Simulation summary

When ordered Ba0.5Ca0.5ZrO3 (No. 123) is calculated with PBEsol (remark: doubtful: it includes the strain energy of another functional's geometry), the formation energy is -3.30 eV per atom.

When SnCO4 (No. 82) (+2.4% (001) biaxial strain, out-of-plane dimension fixed) is calculated with PET-OMAD-S (machine-learned potential), the total energy per atom referenced to zero strain is 3.981 meV per atom and the mean in-plane normal stress in the tension-positive convention is 2.107 GPa.

When Y3Pd4 (No. 148) (uniaxial [0001] strain of +1.5%) is calculated with r2SCAN, the volume per atom is 20.7 Å^3/atom.

We ran LDA on Sc3CoBC3 (No. 8) (remark: doubtful: it includes the strain energy of another functional's geometry) and found that its formation energy is -0.51 eV per atom.

We ran PBEsol on Mo4Cr2CN5 (P3m1) (-3.6% biaxial strain in the (0001) plane) and found that its volume per atom is 8.8 Å^3/atom.

When ordered Mn2Ga0.5Al0.5B2 (No. 65) (under biaxial strain of +2% in the (010) plane) is calculated with MACE-MPA-0 (machine-learned potential), the volume per atom is 9.4 Å^3/atom.

When Pd3P2S8 (P-3m1) is calculated with LDA, the orientationally averaged effective hole mass (harmonic average) is 1.195 m_0.

We ran PBEsol on SrAl2HfO6 (No. 121) and found that its orientationally averaged effective hole mass (harmonic average) is 0.964 m_0.